With GGA-PBEsol, we obtain for NNiSiSr (P4/nmm, No. 129) a phonon-limited resistivity at 300 K of 41 μΩ cm.
Calculations on MgTiCu4In2 (P4/mmm) with r2SCAN meta-GGA yield a phonon-limited resistivity at 300 K of 18 μΩ cm.
Calculations on WCu (P4/mmm) (on the lattice of WIr) with r2SCAN meta-GGA yield a phonon-limited resistivity at 300 K of 20 μΩ cm.
With r2SCAN meta-GGA, we obtain for IrPt (P4/mmm) a phonon-limited resistivity at 300 K of 9 μΩ cm.
With GGA-PBEsol, we obtain for CdTi3 (P6_3/mmc, No. 194) (remark: doubtful) a phonon-limited resistivity at 300 K of 126 μΩ cm.
With GGA-PBEsol, we obtain for Ni2P (P-62m) a phonon-limited resistivity at 300 K of 37 μΩ cm. In experiments on it, the resistivity is 32 μΩ cm (293 K).
With r2SCAN meta-GGA, we obtain for CInMo2 (R3m, No. 160) a phonon-limited resistivity at 300 K of 24 μΩ cm.
With GGA-PBEsol, we obtain for CuHfMgZn (F-43m, No. 216) (remark: doubtful: two programs disagree under PBEsol) a phonon-limited resistivity at 300 K of 13 μΩ cm.
With GGA-PBEsol, we obtain for Pd5SiY (P4/mmm, No. 123) a phonon-limited resistivity at 300 K of 6 μΩ cm.
Calculations on ZrNiAuAl (P-6m2) with GGA-PBEsol yield a phonon-limited resistivity at 300 K of 38 μΩ cm.
Calculations on AlMoRh6 (P4/mmm, No. 123) with GGA-PBEsol yield a phonon-limited resistivity at 300 K of 13 μΩ cm.
Calculations on B19 NbPt with GGA-PBEsol yield a phonon-limited resistivity at 300 K of 15 μΩ cm.
With GGA-PBEsol, we obtain for MoNbSi (P-62m, No. 189) a phonon-limited resistivity at 300 K of 65 μΩ cm.
Calculations on B2CoNi (Amm2, No. 38) (at 12 GPa) with r2SCAN meta-GGA yield a phonon-limited resistivity at 300 K of 13 μΩ cm.
With r2SCAN meta-GGA, we obtain for COTa2 (P3m1, No. 156) (on the lattice of Ta2CN) a phonon-limited resistivity at 300 K of 46 μΩ cm.
Calculations on AlMo4W3 (Pmmm, No. 47) (on the lattice of Ta4W3Al) with GGA-PBEsol yield a phonon-limited resistivity at 300 K of 38 μΩ cm.
Calculations on Hf2Te (I4/mmm, No. 139) with r2SCAN meta-GGA yield a phonon-limited resistivity at 300 K of 30 μΩ cm.
With r2SCAN meta-GGA, we obtain for NbW3 (P4/mmm, No. 123) a phonon-limited resistivity at 300 K of 4 μΩ cm.
With GGA-PBEsol, we obtain for AgPdY2 (P4/mmm, No. 123) a phonon-limited resistivity at 300 K of 19 μΩ cm.
Calculations on PdPt2Sn (Pmmm, No. 47) (on the lattice of Pt2PdAl) with GGA-PBEsol yield a phonon-limited resistivity at 300 K of 20 μΩ cm.
With r2SCAN meta-GGA, we obtain for LaMg4 (I4/m, No. 87) a phonon-limited resistivity at 300 K of 42 μΩ cm.
With GGA-PBEsol, we obtain for Zr3VN4 (Pmm2) (on the lattice of Zr3TiN4) a phonon-limited resistivity at 300 K of 46 μΩ cm.
Calculations on HfN2Sc3Sn2 (P3m1, No. 156) with r2SCAN meta-GGA yield a phonon-limited resistivity at 300 K of 20 μΩ cm.
With r2SCAN meta-GGA, we obtain for PdRhSc2 (Fm-3m, No. 225) a phonon-limited resistivity at 300 K of 7 μΩ cm.
With GGA-PBEsol, we obtain for Hf2Ta3Rh (R-3m) a phonon-limited resistivity at 300 K of 23 μΩ cm.
With GGA-PBEsol, we obtain for CaGaZnZr (F-43m, No. 216) a phonon-limited resistivity at 300 K of 61 μΩ cm.
Calculations on Al8NiTi2 (P4/mmm, No. 123) with GGA-PBEsol yield a phonon-limited resistivity at 300 K of 26 μΩ cm.
With r2SCAN meta-GGA, we obtain for AgCaPt4 (F-43m, No. 216) a phonon-limited resistivity at 300 K of 25 μΩ cm.
Calculations on Au5Rb (P6/mmm, No. 191) with GGA-PBEsol yield a phonon-limited resistivity at 300 K of 11 μΩ cm.
Calculations on B4MgY (P6/mmm, No. 191) (2 + 2 superlattice) with r2SCAN meta-GGA (remark: doubtful) yield a phonon-limited resistivity at 300 K of 26 μΩ cm.
With r2SCAN meta-GGA, we obtain for CN5Ta5V (P3m1, No. 156) a phonon-limited resistivity at 300 K of 26 μΩ cm.
With r2SCAN meta-GGA, we obtain for IrRh (P-3m1, No. 164) a phonon-limited resistivity at 300 K of 10 μΩ cm.